Simulation summary

Ti2WMoC4 (C2/m) | PET-OMat-S (machine-learned potential) | B$_0$: 294 GPa
Mn$_2$Rh$_5$Cu (No. 139), at 8 GPa | DFT-PBEsol (remark: not the ground state) | ΔV/V$_0$: -3.235 %
NpNi2Si2 (I4/mmm), +0.75% biaxial strain in the (110) plane | SevenNet-0 (machine-learned potential) | total energy per atom referenced to zero strain: 0.883 meV per atom | average in-plane normal stress (+ tensile, − compressive): 1.273 GPa
C$_8$H$_{10}$N$_{14}$O$_4$ (No. 2) | PBEsol0 | computed VBM–CBM gap: 3.84 eV